First-principles data

formula; space group; theory; formation energy [eV/atom]
Mg2Co; I4/mcm; PBE; 0.1